the Boltzmann equation for a metal (on r2SCAN's electron-phonon coupling, with PBEsol's spin-orbit correction) predicts that Hf2CN (I41/amd) (spin-orbit: if heavy) has an intrinsic (phonon-limited) resistivity ρ at 300 K of 12.01 μΩ-cm, a r2SCAN electron-phonon resistivity at 300 K in the lowest-resistivity direction, including any SOC correction of 10.53 μΩ-cm, a resistivity anisotropy ρ_max/ρ_min (r2SCAN, with any spin-orbit correction) of 1.59, a r2SCAN electron mean free path at 300 K, including any spin-orbit correction of 10.4 nm, a r2SCAN Drude scattering time τ of electrons at 300 K, including any SOC correction of 10.4 fs and a r2SCAN resistivity of a square wire of width 8 nm at 300 K, including any spin-orbit correction of 18.9 μΩ-cm.
r2SCAN predicts that YRhGe (Pnma) has an E_f of -1.05 eV per atom.
r2SCAN predicts that NiNb2 (Fmmm) has a computed band gap of 0.00 eV.
r2SCAN gives BaCsSb (Pnma) a lattice thermal conductivity κa at 300 K from r2SCAN BTE calculations of 0.63 W m-1 K-1, a phonon thermal conductivity along b at 300 K from r²SCAN Boltzmann transport calculations of 1.07 W m-1 K-1, a lattice thermal conductivity along [001] at 300 K obtained by solving the BTE with r2SCAN force constants of 0.84 W m-1 K-1, a phonon mean-free-path at a normalised accumulated thermal conductivity of 0.5 at 300 K (Peierls–Boltzmann equation, r²SCAN) of 15.0 nm, a lattice contribution to the thermal conductivity at 300 K (directional average, single isotope per element, r2SCAN + BTE) of 0.85 W m-1 K-1 and a τ_4ph⁻¹/τ_tot⁻¹ for heat-carrying modes (r2SCAN-BTE, T = 300 K) of 15.0 %.